a-InGaZnO₄ model prepared by cooling at 3 K/ps, Zn atom (bonded to 4 O at 1.89 to 2.19 Å), non-defective cell, melt-quench realization 3; r2SCAN (remark: such values missed their lab check; a learned potential made the glass); quadrupole coupling C_Q of ⁶⁷Zn: 29.0 MHz; field-gradient asymmetry η: 0.22
amorphous In-Zn oxide (In:Zn = 1:3), Zn atom (bonded to 4 O at 1.94 to 2.05 Å), defect-free, quenched sample 4; r2SCAN (remark: such values missed their lab check; a learned potential made the glass); quadrupole coupling C_Q of ⁶⁷Zn: 21.7 MHz; field-gradient asymmetry η: 0.77